Q: What does HSE06 give for WV₂C₂Si (space group P6₃/mmc, #194)?
A: The lowest Γ-point phonon frequency excluding acoustic modes (imaginary reported as negative) is 63.08 1/cm.